r2SCAN meta-GGA gives the (111) surface of Ni3O4 (space group Fd-3m) (ending in half a plane of Ni over Ni and 4 O) a vertical relaxation of surface nickel (negative towards the centre of the slab) of -0.10 angstrom.
r2SCAN+rVV10 predicts that SnSbSe3 (101) (space group P21/m) (outermost layer SnSe, subsurface Se) has a vertical relaxation of surface selenium (negative towards the centre of the slab) of -0.11 angstrom and a vertical relaxation of surface tin (negative towards the centre of the slab) of 0.13 angstrom.